Crystal  Case  Method  Remark  Result
an isolated pair of neutral P and Tl atoms  lowest electronic state found, spin-unrestricted  scalar-relativistic MP2  unlike r2SCAN's  net unpaired electron count at an internuclear distance of 0.5 Å 0.00; net unpaired electron count at an internuclear distance of 0.6 Å 2; net unpaired electron count at an internuclear distance of 2 Å 0.00
neutral F atom interacting with a neutral Hf atom in vacuum  lowest-energy spin-unrestricted solution found  scalar-relativistic Hartree-Fock  unlike r2SCAN's  net unpaired electron count at an internuclear distance of 0.7 Å 3; net unpaired electron count at an internuclear distance of 0.8 Å 3
neutral Os atom interacting with a neutral Bi atom in vacuum  lowest-energy spin-unrestricted solution found  scalar-relativistic CCSD(T)  unlike r2SCAN's  net unpaired electron count at an internuclear distance of 0.45 Å 3
neutral Zr atom interacting with a neutral Cs atom in vacuum  lowest-energy spin-unrestricted solution found  scalar-relativistic CCSD(T)  unlike r2SCAN's  net unpaired electron count at an internuclear distance of 1.5 Å 3; net unpaired electron count at an internuclear distance of 1.6 Å 3; net unpaired electron count at an internuclear distance of 2.8 Å 3
neutral C atom interacting with a neutral Sc atom in vacuum  lowest-energy spin-unrestricted solution found  scalar-relativistic LDA  unlike r2SCAN's  net unpaired electron count at an internuclear distance of 0.15 Å 3; net unpaired electron count at an internuclear distance of 0.25 Å 3
neutral Na atom interacting with a neutral Ta atom in vacuum  lowest-energy spin-unrestricted solution found  scalar-relativistic r2SCAN  -  net unpaired electron count at an internuclear distance of 0.25 Å 2; net unpaired electron count at an internuclear distance of 0.3 Å 2; net unpaired electron count at an internuclear distance of 0.35 Å 2; net unpaired electron count at an internuclear distance of 0.4 Å 2; net unpaired electron count at an internuclear distance of 0.45 Å 2; net unpaired electron count at an internuclear distance of 0.5 Å 2
neutral Be atom interacting with a neutral Y atom in vacuum  lowest-energy spin-unrestricted solution found  scalar-relativistic Hartree-Fock  unlike r2SCAN's  net unpaired electron count at an internuclear distance of 0.3 Å 5; net unpaired electron count at an internuclear distance of 1.6 Å 3; net unpaired electron count at an internuclear distance of 1.8 Å 5; net unpaired electron count at an internuclear distance of 2 Å 1; net unpaired electron count at an internuclear distance of 2.2 Å 1; net unpaired electron count at an internuclear distance of 2.4 Å 1
neutral Mg atom interacting with a neutral Sc atom in vacuum  lowest-energy spin-unrestricted solution found  scalar-relativistic r2SCAN  -  net unpaired electron count at an internuclear distance of 0.45 Å 1; net unpaired electron count at an internuclear distance of 0.5 Å 1; net unpaired electron count at an internuclear distance of 0.6 Å 1; net unpaired electron count at an internuclear distance of 0.7 Å 1; net unpaired electron count at an internuclear distance of 0.8 Å 1; net unpaired electron count at an internuclear distance of 0.9 Å 3
neutral Ru atom interacting with a neutral Sb atom in vacuum  lowest-energy spin-unrestricted solution found  scalar-relativistic r2SCAN  -  net unpaired electron count at an internuclear distance of 0.8 Å 1; net unpaired electron count at an internuclear distance of 0.9 Å 3; net unpaired electron count at an internuclear distance of 1 Å 3; net unpaired electron count at an internuclear distance of 1.1 Å 3; net unpaired electron count at an internuclear distance of 1.2 Å 3; net unpaired electron count at an internuclear distance of 1.3 Å 1
neutral Ga atom interacting with a neutral Y atom in vacuum  lowest-energy spin-unrestricted solution found  scalar-relativistic LDA  unlike r2SCAN's  net unpaired electron count at an internuclear distance of 0.9 Å 0.00
neutral Se atom interacting with a neutral Y atom in vacuum  lowest-energy spin-unrestricted solution found  scalar-relativistic r2SCAN  -  net unpaired electron count at an internuclear distance of 0.3 Å 1; net unpaired electron count at an internuclear distance of 0.35 Å 1; net unpaired electron count at an internuclear distance of 0.4 Å 1; net unpaired electron count at an internuclear distance of 0.45 Å 1; net unpaired electron count at an internuclear distance of 0.5 Å 1; net unpaired electron count at an internuclear distance of 0.6 Å 1
neutral Ni atom interacting with a neutral Te atom in vacuum  lowest-energy spin-unrestricted solution found  scalar-relativistic r2SCAN  -  net unpaired electron count at an internuclear distance of 0.3 Å 2; net unpaired electron count at an internuclear distance of 0.4 Å 2; net unpaired electron count at an internuclear distance of 0.45 Å 0.00; net unpaired electron count at an internuclear distance of 0.5 Å 0.00; net unpaired electron count at an internuclear distance of 0.6 Å 0.00; net unpaired electron count at an internuclear distance of 0.7 Å 0.00